According to GGA-PBEsol, Zn diffusion in bulk fcc Ir (remark: the same calculation in r2SCAN missed its lab check) has a Qd, including any defect formation of 4.43 eV.
According to HISS, Si on C's site next to interstitial H in 4H-SiC (P63mc) (on the quasi-cubic site of C, net spin 1 μB at charge 0 and 0 μB at charge -1, in a metastable form at charge 0) (remark: one charge is never the lowest (negative U); from an extrapolated curve; such barriers missed their lab check, and real ones can be far lower) has a classical hole capture barrier at charge -1 from the configuration coordinate diagram of 2.46 eV.
According to rev-vdW-DF2, atomic O adsorbed on Al-terminated γ-TiAl(110) precovered with 17.5 Al per nm² (1.37 nm² cell) (remark: this method missed its lab check on clean surfaces) has a reaction energy of formation from gaseous H2O and gaseous H2 of -1.86 eV and an adsorption energy relative to that on the clean surface (positive = destabilized) of 0.20 eV.
At the BEEF-vdW on rev-vdW-DF2 geometries level, an ordered monolayer of the phosphonic acid C11H23O3P (R-PO(OH)2 → RPO3H* + ½ H2, R = undec-10-enyl) on adsorbate-free W(110) surface (grafting density 4.72 molecules/nm², 1 per simulation cell) (remark: not checked against measurements) shows a ΔE_rxn per molecule (vs uncoated surface + gas, negative if favourable) of -2.99 eV and a WF of the uncoated surface of 5.07 eV.
At the GGA-PBEsol level, a substitutional Cr impurity at the Ga site (CrGa) in As1 Ga1 (uncharged, 3 unpaired e⁻) (remark: rough, as its electronic state depends on the k-points) shows a smallest eigenvalue of the on-site force-constant matrix of Cr of 10.3 eV/Å², an on-site force constant of Cr along the intermediate principal axis of 10.3 eV/Å² and an on-site force constant of Cr along the stiffest direction of 11.0 eV/Å².
At the rev-vdW-DF2 level, SiCl4 adsorbate on Co/Si-terminated CoSi(100) with a preadsorbed Me-amd density of 3.2 nm⁻² (1.56 nm² cell, Me-amd: N,N'-dimethylacetamidinate) (remark: this method missed its lab check on clean surfaces; the layer has a lower arrangement that the search missed; the clean surface's cell may differ in width; it binds differently on the clean surface) shows an adsorption energy relative to that on the clean surface (positive = destabilized) of 0.16 eV.
At the r²SCAN level, migration of the S interstitial in N1 Ti2 (#136) (at the energy minimum S displaces one N atom and sits on its lattice site) (remark: not checked against measurements; the lowest interstitial has a host atom off its site, which may take a high barrier to reach; in the undisturbed crystal it would dissolve less, bind to vacancies more strongly and perhaps move faster; reaching this path from the most stable site may cost more) shows a classical migration barrier in the [001] direction (no zero-point correction) of 0.67 eV and an Em along [001] (with ZPE) of 0.65 eV.
According to r²SCAN, an As vacancy paired with an Al vacancy (VAs–VAl) in Al1 As1 (charge state 0) has a net Bader charge of one arsenic atom located 2.8 Å from the centre of the defect of -1.80 e, a mean QTAIM charge q(As) of 2 atoms 2.9 Å from the centre of the defect of -1.80 e, a mean QTAIM charge q(Al) of 3 atoms 3.6 Å from the centre of the defect of 1.89 e, a mean QTAIM charge q(Al) of 4 atoms 4.1 Å from the centre of the defect of 1.96 e, a mean QTAIM charge q(Al) of 2 atoms 4.2 Å from the centre of the defect of 1.97 e and a mean QTAIM charge q(Al) of 3 atoms 4.9 Å from the centre of the defect of 1.97 e.